DFT results

Mn3Ga2Al [Cmmm, no. 65] by r2SCAN -> lattice constant a 3.797 Å, lattice constant b 11.41 Å, lattice constant c 3.727 Å, density 6.814 g/cm³, mean distance to the nearest neighbour 2.656 Å
Nb4Ni4SiGe3 [I4mm, no. 107], +1.5% uniaxial deformation along [110] by r2SCAN -> lattice constant a 5.120 Å, lattice constant c 12.94 Å, density 8.351 g/cm³, mean distance to the nearest neighbour 2.436 Å, shortest distance from Ge to its first shell of neighbours 2.354 Å, longest distance from Ge to its first shell of neighbours 2.700 Å
TiCoCuAl [Pmm2, no. 25] by PBEsol -> lattice constant a 2.643 Å, lattice constant b 3.848 Å, lattice constant c 5.029 Å, density 6.407 g/cm³, mean distance to the nearest neighbour 2.403 Å
α-vanadium(V) oxide by r2SCAN -> lattice constant a 3.541 Å, density 3.386 g/cm³, mean distance to the nearest neighbour 1.687 Å, longest distance from V to its first shell of neighbours 2.028 Å; vs measured: a = 11.51, c = 4.37 Å (single crystal, on the paper's own axes), density 3.357 g/cm³ (rhombic, 291 K)
LuHfGe4 [Pm] by r2SCAN -> lattice constant a 3.849 Å, lattice constant b 3.776 Å, lattice constant c 8.003 Å, density 9.471 g/cm³, mean distance to the nearest neighbour 2.683 Å, β of the conventional cell 103.9 °
MgLaYAl [F-43m] by r2SCAN -> lattice constant a 7.567 Å, density 4.278 g/cm³, mean distance to the nearest neighbour 3.277 Å
YCu4Zn2 [I4/mmm], +2.25% biaxial strain in the (001) plane by r2SCAN -> lattice constant a 6.536 Å, lattice constant c 4.884 Å, density 7.544 g/cm³, mean distance to the nearest neighbour 2.521 Å, shortest distance from Y to its first shell of neighbours 2.873 Å, longest distance from Y to its first shell of neighbours 3.003 Å
titanium(III) oxide (Ti2O3) [C2/m, no. 12] by PBEsol -> lattice constant a 4.917 Å, lattice constant b 8.892 Å, lattice constant c 2.921 Å, density 4.646 g/cm³, mean distance to the nearest neighbour 1.993 Å, mean distance from O to its 4 nearest neighbours 2.025 Å; vs measured: Ti2O3 (corundum, R-3c): density 4.49 g/cm³
AlB2P2As [Imm2, no. 44], (100) biaxial strain, ε = +0.5% by HSE06 -> lattice constant a 3.407 Å, lattice constant b 3.454 Å, lattice constant c 15.30 Å, density 3.421 g/cm³, mean distance to the nearest neighbour 2.083 Å, shortest distance from P to its first shell of neighbours 2.022 Å
BaAuO2 [C2/m, no. 12] by r2SCAN -> lattice constant a 7.320 Å, lattice constant b 4.228 Å, lattice constant c 6.491 Å, density 6.535 g/cm³, mean distance to the nearest neighbour 2.102 Å, mean distance from Ba to its 6 nearest neighbours 2.676 Å
BaSr3Ni4Si4 [I4mm, no. 107], under 3 GPa pressure by r2SCAN -> lattice constant a 5.758 Å, lattice constant c 15.00 Å, density 4.990 g/cm³, mean distance to the nearest neighbour 2.585 Å, shortest distance from Ba to its first shell of neighbours 3.238 Å, longest distance from Ba to its first shell of neighbours 3.870 Å
TiTaMo3 [Fmm2, no. 42] by r2SCAN -> lattice constant a 3.184 Å, lattice constant b 4.577 Å, lattice constant c 22.15 Å, density 10.63 g/cm³, mean distance to the nearest neighbour 2.701 Å, mean distance from Ti to its 8 nearest neighbours 2.750 Å
Zr4HfGa [P4/mmm, no. 123] by r2SCAN -> lattice constant a 3.171 Å, lattice constant c 12.98 Å, density 7.802 g/cm³, mean distance to the nearest neighbour 3.055 Å, mean distance from Hf to its 12 nearest neighbours 3.169 Å
Ga7P3As2Sb2 [R3m] by r2SCAN -> lattice constant a 4.037 Å, lattice constant c 69.35 Å, density 4.958 g/cm³, mean distance to the nearest neighbour 2.433 Å
ScAuO2 [P63/mmc], +1% biaxial strain in the (0001) plane by PBEsol -> lattice constant a 3.245 Å, lattice constant c 12.05 Å, density 8.276 g/cm³, mean distance to the nearest neighbour 2.053 Å, shortest distance from Au to its first shell of neighbours 2.033 Å, longest distance from Au to its first shell of neighbours 2.033 Å
cubic BaNbO3, under 15 GPa pressure by r2SCAN -> lattice constant a 4.005 Å, density 7.191 g/cm³, mean distance to the nearest neighbour 2.168 Å, shortest distance from O to its first shell of neighbours 2.003 Å, longest distance from O to its first shell of neighbours 2.003 Å, change in volume -6.728 %; vs measured: BaNbO3 (perovskite, Pm-3m) at ambient pressure: a = 4.085 Å (first of two samples, powder diffraction)